Task: estimate the r2SCAN result for Mg₂(BO₃)F in Pnma, no. 62.
Answer: gap slope with pressure 52.8 meV/GPa, calculated gap slope with log volume -6.88 eV, calculated least direct gap slope with log volume -6.67 eV and hydrostatic bulk modulus 130 GPa

Q: What does r2SCAN give for Zn₅Al₂S₈ in I4̄m2, no. 119?
A: The gap slope with pressure is 88.4 meV/GPa, the calculated gap slope with log volume is -5.81 eV, the calculated least direct gap slope with log volume is -5.81 eV and the hydrostatic bulk modulus is 65.7 GPa.

Q: What does r2SCAN+U give for Ag₃MnO₄ in C2/c, no. 15?
A: The gap slope with pressure is -24.2 meV/GPa, the calculated gap slope with log volume is 1.66 eV, the calculated least direct gap slope with log volume is 1.90 eV, the log moment slope with log volume is 0.11 and the hydrostatic bulk modulus is 68.7 GPa.

Q: What does r2SCAN give for Cu₂CdSiSe₄ in I4̄2m, no. 121?
A: The gap slope with pressure is 60.2 meV/GPa, the calculated gap slope with log volume is -4.05 eV, the calculated least direct gap slope with log volume is -4.05 eV and the hydrostatic bulk modulus is 67.3 GPa.

Task: estimate the r2SCAN result for Sc₂(SO₃)₃ in P6₃/m, no. 176.
Answer: gap slope with pressure 63.6 meV/GPa, calculated gap slope with log volume -0.91 eV, calculated least direct gap slope with log volume -1.28 eV and hydrostatic bulk modulus 14.3 GPa

Task: estimate the r2SCAN+rVV10 result for GdH2Br in R-3m.
Answer: gap slope with pressure -6.6 meV/GPa, calculated gap slope with log volume 0.21 eV, calculated least direct gap slope with log volume -0.45 eV, log moment slope with log volume 0.01 and hydrostatic bulk modulus 32.7 GPa

Task: estimate the r2SCAN+U result for Mn₂O(PO₄) in Pnma, no. 62.
Answer: gap slope with pressure -34.5 meV/GPa, calculated gap slope with log volume 3.57 eV, calculated least direct gap slope with log volume 3.57 eV, log moment slope with log volume 0.05 and hydrostatic bulk modulus 104 GPa

Task: estimate the r2SCAN+rVV10 result for Rb₂S₂ in Immm, no. 71.
Answer: gap slope with pressure 22.3 meV/GPa, calculated gap slope with log volume -0.38 eV, calculated least direct gap slope with log volume -0.64 eV and hydrostatic bulk modulus 17.1 GPa